DFT results

At the rigid-ion Morse (force field) level, Ba2O6SnTi (Amm2) (+0.8% uniaxial strain along [001]) (remark: doubtful) shows a strain energy Es of 0.613 meV atom⁻¹ and a uniaxial stress (+ tensile, − compressive) of 1.825 GPa.